First-principles data

| Crystal | Symmetry | System | Method | Remark | Result |
|---|---|---|---|---|---|
| hexagonal TiMn2 | P63/mmc, No. 194 | +3% uniaxial strain parallel to [1-100] | revPBE | - | DOS within ~0.4 eV of EF 1.276 states/eV per atom |
| KBr | Fm-3m | on the lattice of KCl | PBE | - | average nearest-neighbor distance 3.190 Å; avg. NN distance at the Br site (6 neighbors) 3.190 Å |
| spinel cadmium aluminate | - | - | LDA | - | softest optical mode frequency at q = 0 (negative if unstable) 138.2 cm⁻¹ |
| trigonal CdTiSb2 | P3m1, No. 156 | - | PBE | - | volume 28.6 Å^3/atom |
| Eu3Ru3GaAl8 | P4/mmm | - | PBE+U | - | computed k-mesh bandgap (can be wider than the actual bandgap, values under 0.1 eV given as 0) 0.00 eV |
| tetragonal Sr2PbTi3O9 | P4/mmm, No. 123 | +1% biaxial strain parallel to (001), zero out-of-plane strain | r2SCAN | doubtful | harmonic average of the effective mass of holes over crystal directions 1.478 mₑ |
| tetragonal NiMn | P4/mmm, No. 123 | -0.75% uniaxial strain parallel to [001] | r2SCAN | - | largest atomic spin magnetic moment 3.324 μ_B |
| orthorhombic Ba2ZrTiO6 | Pmm2, No. 25 | +0.8% uniaxial strain parallel to [100] | PET-OMat-S (machine-learned potential) | - | strain energy Es 0.589 meV/atom; uniaxial stress (tension positive) 1.680 GPa |